Calculated properties

[r²SCAN] Sr2MgNiIn6 (space group P-3m1), (10-10) slab, 17.9 Å thick: nearest-neighbor distance averaged over all atoms = 2.771 Å, film thickness measured between the outermost atomic centers = 16.52 Å, minimum nearest-neighbour distance = 2.477 Å
[PBEsol] Ti2MoFe (space group P4/mmm), (110) slab, 4.3 Å thick: nearest-neighbor distance averaged over all atoms = 2.405 Å, film thickness measured between the outermost atomic centers = 2.315 Å, minimum nearest-neighbour distance = 2.361 Å
[PBEsol] Ag2Cu (space group Fmmm), (110) surface, 7.6 Å film: nearest-neighbor distance averaged over all atoms = 2.636 Å, film thickness measured between the outermost atomic centers = 7.071 Å, minimum nearest-neighbour distance = 2.382 Å
[HSE06] Cs2GeF2Cl4 (space group I4/mmm), (100) surface, 14.0 Å film: nearest-neighbor distance averaged over all atoms = 2.369 Å, film thickness measured between the outermost atomic centers = 13.62 Å, minimum nearest-neighbour distance = 1.794 Å
[HSE06] RuSeTe (space group P21/c), (010) surface, 12.3 Å film: nearest-neighbor distance averaged over all atoms = 2.500 Å, film thickness measured between the outermost atomic centers = 10.92 Å, minimum nearest-neighbour distance = 2.372 Å
[r²SCAN] SrAu3 (space group R-3m), (10-10) surface, 12.1 Å film: nearest-neighbor distance averaged over all atoms = 2.849 Å, film thickness measured between the outermost atomic centers = 10.55 Å, minimum nearest-neighbour distance = 2.705 Å
[PBEsol] NiSi, (001)-cut slab, ~11 Å thick, outermost Ni replaced by Ir: nearest-neighbor distance averaged over all atoms = 2.278 Å, separation of the outermost nuclei along the surface normal = 9.998 Å, substituent–host NN distance in the slab = 2.370 Å
[PBEsol] InBi, (010)-cut slab, ≈8-Å-thick layer with the outermost In substituted by Tl, indices in the ordered crystal's lattice basis: nearest-neighbor distance averaged over all atoms = 3.110 Å, separation of the outermost nuclei along the surface normal = 5.782 Å, substituent–host NN distance in the slab = 3.111 Å